Relaxed structures from a DFT study of the recoil ejection of H from the surface of initially bare Mo(110), then modified (added H: 7.2 per nm²)

They can include metastable forms, forms that only their symmetry keeps from distorting, and reference structures, such as a clean host or a free molecule. Many lattices were held, and may come from another functional. Learned potentials proposed many of the starting structures, and made any amorphous part.

A slab (6 H and 60 Mo atoms), relaxed in r2SCAN with the first 24 atoms held:
66
Lattice="10.4275 0 0 -3.7918 8.0437 0 0 0 24" pbc="T T F"
Mo 1.422 0.67 2
Mo 6.636 0.67 2
Mo -0.948 2.011 2
Mo 4.266 2.011 2
Mo 1.896 3.352 2
Mo 7.11 3.352 2
Mo -0.474 4.692 2
Mo 4.74 4.692 2
Mo -2.844 6.033 2
Mo 2.37 6.033 2
Mo 0 7.373 2
Mo 5.214 7.373 2
Mo 0 0 4.223
Mo 5.214 0 4.223
Mo 2.844 1.341 4.223
Mo 8.058 1.341 4.223
Mo 0.474 2.681 4.223
Mo 5.688 2.681 4.223
Mo -1.896 4.022 4.223
Mo 3.318 4.022 4.223
Mo 0.948 5.363 4.223
Mo 6.162 5.363 4.223
Mo -1.422 6.703 4.223
Mo 3.792 6.703 4.223
Mo 1.422 0.67 6.444
Mo 4.266 2.011 6.445
Mo 7.11 3.351 6.444
Mo -0.474 4.692 6.445
Mo 2.37 6.033 6.444
Mo 5.214 7.373 6.445
Mo 6.636 0.67 6.451
Mo -0.948 2.011 6.452
Mo 1.896 3.352 6.451
Mo 4.74 4.692 6.452
Mo -2.844 6.033 6.451
Mo 0 7.373 6.452
Mo 0.007 0.003 8.695
Mo 2.837 1.338 8.695
Mo 8.053 1.348 8.67
Mo 0.478 2.673 8.67
Mo 5.695 2.684 8.695
Mo 3.314 4.03 8.67
Mo 8.525 4.019 8.695
Mo 0.955 5.365 8.695
Mo 6.166 5.355 8.67
Mo -1.426 6.711 8.67
Mo 3.785 6.7 8.695
Mo 1.426 8.036 8.67
Mo 1.422 0.67 10.847
Mo 4.266 2.011 10.774
Mo 7.11 3.352 10.847
Mo -0.474 4.692 10.774
Mo 2.37 6.033 10.847
Mo 5.214 7.373 10.774
Mo 6.635 0.67 10.853
Mo -0.948 2.011 10.853
Mo 1.896 3.352 10.853
Mo 4.74 4.692 10.853
Mo -2.844 6.033 10.853
Mo 0 7.373 10.853
H 7.786 1.913 11.963
H 0.745 2.108 11.964
H 3.046 4.594 11.963
H 6.433 4.789 11.964
H -1.693 7.276 11.963
H 1.693 7.471 11.964
